Calculated properties

Compound	Symmetry	System	Functional	Remark	Surface energy [J/m²]
Fe3Ga2	R-3m	(11-20) surface, 8.1 Å film	vdW-DF-cx	doubtful: it includes the strain energy of another functional's geometry	2.18